When H absorbed interstitially beneath the Al-terminated (110) surface of γ-phase TiAl (indices of the four-atom cell, the most weakly bound atom of an adsorbed layer of 10.2 H atoms/nm² (7 per cell), with the others left on the surface, most stable site 2.15 to 5 Å deep) is calculated with rev-vdW-DF2, the frozen-host frequency of the lowest-lying of the three vibrational modes of the hydrogen atom is 272 1/cm, the middle of the three vibrational frequencies of H (host atoms fixed) is 1110 1/cm and the largest of the three hydrogen vibration frequencies in the rigid-lattice approximation is 1123 1/cm.
When the barrier-top configuration for H diffusion into stepped Ru(10-15) (9.9 at./nm² of adsorbed H (10 per simulation cell), path linking the weakest-bound atom's most stable surface and subsurface (to 2.15 Å depth) sites, others as surface spectators) is calculated with rev-vdW-DF2, the lower frequency of the two H modes orthogonal to the reaction coordinate in a rigid host is 1668 1/cm and the upper transverse-mode frequency of hydrogen in the rigid-lattice approximation is 1809 1/cm.